Simulation summary

* monoclinic SnBr₄ (tin(IV) bromide) (space group P2₁/c, #14), shear strain of +1.5% between the [010] and [001] directions: r2SCAN+D3(BJ) CBM effective mass 0.73 m_e